GFN1-xTB (tight binding) run on S₂Zr (Pca2₁, #29), under uniaxial strain of -0.75% in the [100] direction finished: directionally averaged hole effective mass (harmonic mean) = 0.782 m_e, strain energy = 0.346 meV/atom, uniaxial stress (+ tensile, − compressive) = -0.715 GPa
SCAN run on LaO₆Sc₂Y (Pm, #6), under 3 GPa (remark: doubtful) finished: directionally averaged hole effective mass (harmonic mean) = 2.295 m_e